Calculated properties

At the r²SCAN+SOC level, the point defect Ag_Cu in Ir₄Cu (#87) (1-in-8 replacement) (remark: doubtful: it includes the strain energy of another functional's geometry) shows a substitution energy E_sub of 1.2 eV.

At the rev-vdW-DF2 level, an isolated sheet of Au₂SbF₈ (#12) (thickness of 2 layers) shows a DOS near EF (about ±0.2 eV) of 0.057 states/eV per atom.

According to HISS, YRuAl₁₁ (#2) has a DOS near EF (about ±0.4 eV) of 0.329 states/eV per atom.

According to r²SCAN+SOC, In₂AlGa₃P₄As₂ (#5) has a harmonic average of the effective mass of holes over crystal directions of 0.207 m₀ and a mixing energy relative to InAl₂P₂As and InGa₂P₂As in the Imm2 structure of -1.175 meV per atom.